Computed values

We ran HISS on tetragonal BeZnSnSiP4 [I-4] (on the lattice of BeCdSnSiP4) and found that its calculated bandgap energy is 1.94 eV.
We ran HSE06+D3(BJ) on rhombohedral As2SSe2 [R-3m] (-3% biaxial strain in the (0001) plane) and found that its calculated bandgap energy is 0.68 eV. As measured, unstrained As2SSe2 (amorphous) has an optical gap of 1.62 eV (298 K, glass; edge at 15% transmission, 0.178 cm thick (absorption about 8 cm-1), optical transmission).
When rhombohedral MgGa2 [R-3m] is calculated with HSE, the calculated bandgap energy is 0.00 eV.
We ran DD-PBE0 on monoclinic MgNbVO2F8 [Cm] (+1.2% uniaxial strain along [100]) and found that its calculated bandgap energy is 7.63 eV.
When Sr2Ca2Sb2S [I4/mmm] is calculated with DD-RSH-CAM, the calculated bandgap energy is 1.50 eV.
We ran HSE06+D3(BJ) on Sn5SiP6 [Cm] (remark: doubtful) and found that its calculated bandgap energy is 0.23 eV.
When hexagonal SrLiBi [P-6m2] is calculated with HSE, the calculated bandgap energy is 0.62 eV.
When CsSnF3 [R3c] is calculated with optB88-vdW, the calculated bandgap energy is 3.84 eV.
We ran HSE12s on tetragonal LaRu2Si2N [I4/mmm] and found that its calculated bandgap energy is 0.00 eV.
We ran GGA-PBEsol on tetragonal CdSiN2 [I-4m2] and found that its calculated bandgap energy is 0.00 eV.
When rhombohedral gallium antimonide [R-3m] (+2% uniaxial strain along [0001], other dimensions held) is calculated with HSE, the calculated bandgap energy is 0.41 eV. As measured, unstrained GaSb (sphalerite, F-43m) has a band gap of 0.72 eV (at Γ).
We ran HSE on monoclinic RbNaMgO2 [C2/c] (at 10 GPa) and found that its calculated bandgap energy is 5.07 eV.